Computed values

Q: What does r2SCAN meta-GGA give for Ag<sub>2</sub>GaBO<sub>4</sub> in I-4, no. 82?
A: The shear modulus (Hill average) is 33.11 GPa, the Young's modulus (Hill average) is 92.67 GPa, the elastic constant C11 is 218.2 GPa, the elastic constant C12 is 127.1 GPa, the elastic constant C13 is 136.3 GPa and the elastic constant C33 is 164.7 GPa.

Q: What does MACE-MPA-0 (machine-learned potential) give for RhCoZnSn in F-43m, no. 216?
A: The shear modulus (Hill average) is 51.44 GPa, the Young's modulus (Hill average) is 139.3 GPa, the elastic constant C11 is 192.2 GPa, the elastic constant C12 is 142.5 GPa, the elastic constant C44 is 83.37 GPa and the Poisson's ratio (Hill average) is 0.354.

Q: What does SevenNet-0 (machine-learned potential) give for Cs2PtF4Cl2 in I4/mmm?
A: The shear modulus (Hill average) is 4.39 GPa, the Young's modulus (Hill average) is 11.76 GPa, the elastic constant C11 is 29.21 GPa, the elastic constant C12 is 9.12 GPa, the elastic constant C13 is 6.74 GPa and the elastic constant C33 is 14.29 GPa.

Q: What does r2SCAN meta-GGA give for strontium orthosilicate (Sr<sub>2</sub>SiO<sub>4</sub>) in Fddd, no. 70?
A: The shear modulus (Hill average) is 30.40 GPa, the Young's modulus (Hill average) is 82.24 GPa, the Poisson's ratio (Hill average) is 0.353, the longitudinal speed of sound in a polycrystal is 5.651 km/s, the transverse speed of sound in a polycrystal is 2.697 km/s and the elastic Debye temperature is 364.8 K.